compound & symmetry & case & method & theoretical E_gap [eV] \\
\hline
KAg₃ZrSe₄ & P4̄3m & under uniaxial strain of +0.8% in the [110] direction & HSE06 & 2.09 \\